## Mo₃Cu in No. 223
PET-OMat-S (machine-learned potential) results
shear modulus (Hill average): 50.43 GPa
Young's modulus (Hill average): 139.5 GPa
elastic constant C11: 317.2 GPa
elastic constant C12: 139.8 GPa
elastic constant C44: 33.91 GPa
Poisson's ratio (Hill average): 0.383

## ZnCdSn₄O₆ in No. 6
MACE-MPA-0 (machine-learned potential) results
shear modulus (Hill average): 11.10 GPa
Young's modulus (Hill average): 28.11 GPa
Poisson's ratio (Hill average): 0.266
longitudinal speed of sound in a polycrystal: 2.586 km/s
transverse speed of sound in a polycrystal: 1.460 km/s
elastic Debye temperature: 178.4 K

## Li3NbSeTe3 in R3m
MACE-MPA-0+D3(BJ) (machine-learned potential) results
shear modulus (Hill average): 6.70 GPa
Young's modulus (Hill average): 17.51 GPa
elastic constant C11: 25.73 GPa
elastic constant C12: 9.70 GPa
elastic constant C13: 11.67 GPa
elastic constant C33: 18.69 GPa

## In2BSbAs2 in Imm2
SevenNet-l3i5 (machine-learned potential) results
shear modulus (Hill average): 14.56 GPa
Young's modulus (Hill average): 39.72 GPa
Poisson's ratio (Hill average): 0.363
Vickers hardness (empirical estimate): 2.199 GPa
longitudinal speed of sound in a polycrystal: 3.513 km/s
transverse speed of sound in a polycrystal: 1.627 km/s

## Pd5AuBi4 in Immm
MACE-MPA-0 (machine-learned potential) results
shear modulus (Hill average): 14.22 GPa
Young's modulus (Hill average): 40.42 GPa
Poisson's ratio (Hill average): 0.421
longitudinal speed of sound in a polycrystal: 2.950 km/s
transverse speed of sound in a polycrystal: 1.091 km/s
elastic Debye temperature: 132.1 K

## ZrCu₂Ga in No. 194
PET-MAD-S 1.6 (machine-learned potential) results
shear modulus (Hill average): 58.43 GPa
Young's modulus (Hill average): 151.8 GPa
elastic constant C11: 206.7 GPa
elastic constant C12: 113.4 GPa
elastic constant C13: 74.05 GPa
elastic constant C33: 199.8 GPa

## W₈Pt in No. 139
SevenNet-l3i5 (machine-learned potential) results
shear modulus (Hill average): 79.34 GPa
Young's modulus (Hill average): 218.1 GPa
elastic constant C11: 365.4 GPa
elastic constant C12: 263.0 GPa
elastic constant C13: 248.5 GPa
elastic constant C33: 353.9 GPa

## YPdSn₂ in No. 129
PET-OMat-S (machine-learned potential) results
shear modulus (Hill average): 31.51 GPa
Young's modulus (Hill average): 80.78 GPa
elastic constant C11: 101.3 GPa
elastic constant C12: 44.50 GPa
elastic constant C13: 37.68 GPa
elastic constant C33: 112.9 GPa